Calculated properties

r2SCAN run on V2CoPt (space group P4/mmm) finished: minimum Co–Pt interatomic distance = 2.63 Å, NN V–V separation = 2.63 Å
r2SCAN run on cubic AlZr4Se8 (space group F-43m, cubic) finished: minimum Al–Se interatomic distance = 2.42 Å, minimum Zr–Se interatomic distance = 2.65 Å
r2SCAN run on orthorhombic HfZrCuSi4 (space group Cmcm, orthorhombic) finished: minimum Cu–Si interatomic distance = 2.38 Å, NN Si–Si separation = 2.41 Å, minimum Hf–Si interatomic distance = 2.69 Å, minimum Zr–Si interatomic distance = 2.75 Å
r2SCAN run on V4Ru5Zn (space group P4/mmm) finished: minimum V–Ru interatomic distance = 2.49 Å, minimum Ru–Zn interatomic distance = 2.65 Å
r2SCAN run on NbFe6P4 (space group P-6m2) finished: minimum Fe–P interatomic distance = 2.17 Å, minimum Nb–P interatomic distance = 2.69 Å
r²SCAN+rVV10 run on triclinic TlAgUSe4 (space group P-1, triclinic) finished: minimum Ag–Se interatomic distance = 2.51 Å, NN Se–Se separation = 2.57 Å, minimum U–Se interatomic distance = 2.74 Å, minimum Tl–Se interatomic distance = 3.13 Å
r2SCAN run on Ba3ScGa2O8 (space group C2/m) finished: minimum Ga–O interatomic distance = 1.83 Å, minimum Sc–O interatomic distance = 2.09 Å, minimum Ba–O interatomic distance = 2.55 Å
r2SCAN run on tetragonal Sc2Co5CuB2 (space group P4/mbm, tetragonal) finished: minimum Co–B interatomic distance = 2.06 Å, minimum Sc–B interatomic distance = 2.47 Å, minimum Co–Cu interatomic distance = 2.48 Å
r²SCAN+rVV10 run on defect stannite ZnIn2Se4 finished: minimum Zn–Se interatomic distance = 2.46 Å, minimum In–Se interatomic distance = 2.60 Å
r2SCAN run on Fe4Ni3Pt4 (space group Immm) finished: minimum Fe–Ni interatomic distance = 2.54 Å, minimum Fe–Pt interatomic distance = 2.60 Å, minimum Ni–Pt interatomic distance = 2.61 Å
r²SCAN+U+rVV10 run on TlAgFeBr4 (space group I-4) finished: minimum Fe–Br interatomic distance = 2.49 Å, minimum Ag–Br interatomic distance = 2.67 Å, minimum Tl–Br interatomic distance = 3.23 Å
r²SCAN+U run on monoclinic K3CeBr6 (space group P2_1/c, monoclinic) finished: minimum Ce–Br interatomic distance = 2.91 Å, minimum K–Br interatomic distance = 3.20 Å
r²SCAN+rVV10 run on hexagonal Sb5O7I (space group P-62c, hexagonal) finished: minimum Sb–O interatomic distance = 1.96 Å, minimum O–I interatomic distance = 3.69 Å
r2SCAN run on Sc8CoPt2 (space group C2/m) finished: minimum Sc–Pt interatomic distance = 2.65 Å, minimum Sc–Co interatomic distance = 2.69 Å
r2SCAN run on tetragonal MnNi3Zn2 (space group P4/mmm, tetragonal) finished: minimum Ni–Zn interatomic distance = 2.48 Å, minimum Mn–Ni interatomic distance = 2.50 Å
r2SCAN run on Sr3Zn4Ge4 (space group Immm) finished: NN Ge–Ge separation = 2.52 Å, minimum Zn–Ge interatomic distance = 2.56 Å, minimum Sr–Ge interatomic distance = 3.19 Å, minimum Sr–Zn interatomic distance = 3.21 Å